* Mo(100) slab, initially bare, with F surface coverage of 20.2 atoms per square nanometre, reaction F(g) → F(surface), 0.79 nm² cell: rev-vdW-DF2//r2SCAN+rVV10 (remark: r2SCAN+rVV10 missed its lab check; a rebuilt layer, which a real surface needn't reach; r2SCAN+rVV10's magnetism here may be an artefact) integral reaction energy at this coverage, averaged from zero coverage -4.86 eV
* Cl-covered Ge(100) at 4.7 Cl atoms/nm², starting from the clean p(2×2) buckled-dimer surface, reaction HCl(g) → Cl(surface) + 1/2 H2(g), 1.28 nm² cell: HSE06//r2SCAN+rVV10 (remark: r2SCAN+rVV10 missed its lab check on metals) integral reaction energy at this coverage, averaged from zero coverage -1.08 eV
* rearranged form of hydroxylated hexagonal La2O3(0001), with OH, after adsorbing 6.7 HCl per nm², reaction HCl(g) → HCl(surface, split or whole), 1.20 nm² cell: RPBE//r2SCAN+rVV10 (remark: not checked against measurements; a rebuilt layer, which a real surface needn't reach) integral reaction energy at this coverage, averaged from zero coverage -1.50 eV, average reaction energy from 5.0 per nm² to this coverage -2.02 eV
* chlorine-modified In2O3(111) (bixbyite, bare starting surface, 0.6 substitutions/nm², each replacing one O with 2 Cl), reaction O(surface) + 2 HCl(g) → 2 Cl(surface) + H2O(g), 1.78 nm² cell: r2SCAN+rVV10 (remark: not checked against measurements) integral reaction energy at this coverage, averaged from zero coverage -3.26 eV
* Cu(110) slab, initially bare, with S surface coverage of 2.8 atoms per square nanometre, reaction 1/2 S2(g) → S(surface), 0.72 nm² cell: rev-vdW-DF2//r2SCAN+rVV10 (remark: r2SCAN+rVV10 missed its lab check) integral reaction energy at this coverage, averaged from zero coverage -2.45 eV, average reaction energy from 1.4 per nm² to this coverage -2.46 eV
* OH-terminated a-SiO2 with 5.5 HCl/nm² adsorbed (rearranged structure), reaction HCl(g) → HCl(surface, split or whole), 1.45 nm² cell: (RPA+rSE)@PBEsol//r2SCAN+rVV10 (remark: not checked against measurements; a rebuilt layer, which a real surface needn't reach; one patch of a glass that a learned potential made) integral reaction energy at this coverage, averaged from zero coverage -0.35 eV
* initially bare Al(110), after adsorbing 26.7 F per nm², reaction 1/2 F2(g) → F(surface), 0.90 nm² cell: rev-vdW-DF2//r2SCAN+rVV10 (remark: r2SCAN+rVV10 missed its lab check; a rebuilt layer, which a real surface needn't reach) integral reaction energy at this coverage, averaged from zero coverage -4.69 eV, average reaction energy from 17.8 per nm² to this coverage -4.84 eV
* reconstruction of the clean β-phase Si3N4 (0001) face, with 2.7 N removed per nm² and 3 F put in place of each, reaction N(surface) + 3 HF(g) → 3 F(surface) + NH3(g), 1.50 nm² cell: r2SCAN+rVV10 (remark: not checked against measurements; a rebuilt layer, which a real surface needn't reach; its edge-sharing tetrahedra may be unusually reactive; this coverage is unstable against its neighbours, or a lower structure was missed) integral reaction energy at this coverage, averaged from zero coverage -7.64 eV, average reaction energy from 2.0 per nm² to this coverage -2.74 eV
* initially bare anatase TiO2(101), after replacing 3.4 O per nm² by 2 F each, reaction O(surface) + 2 HF(g) → 2 F(surface) + H2O(g), 1.16 nm² cell: HSE06//r2SCAN+rVV10 (remark: not checked against measurements) integral reaction energy at this coverage, averaged from zero coverage -1.31 eV, average reaction energy from 2.6 per nm² to this coverage -1.28 eV
* initially bare TiN(100), after replacing 1.4 N per nm² by O, reaction N(surface) + H2O(g) + 1/2 H2(g) → O(surface) + NH3(g), 0.71 nm² cell: r2SCAN+rVV10 (remark: not checked against measurements) integral reaction energy at this coverage, averaged from zero coverage -0.59 eV
* initially bare Si(100), with buckled dimers (p(2×2)), after adsorbing 10.2 H per nm², reaction 1/2 H2(g) → H(surface), 1.18 nm² cell: RPBE//r2SCAN+rVV10 (remark: r2SCAN+rVV10 missed its lab check on metals; a rebuilt layer, which a real surface needn't reach) integral reaction energy at this coverage, averaged from zero coverage -0.58 eV, average reaction energy from 8.5 per nm² to this coverage 0.01 eV
* amorphous Al2O3 with 5.4 HF nm⁻² adsorbed on the clean surface, reaction HF(g) → HF(surface, split or whole), 1.11 nm² cell: rev-vdW-DF2//r2SCAN+rVV10 (remark: not checked against measurements; a rebuilt layer, which a real surface needn't reach; one patch of a glass that a learned potential made; the slab may be too thin) integral reaction energy at this coverage, averaged from zero coverage -1.65 eV, average reaction energy from 2.7 per nm² to this coverage -1.13 eV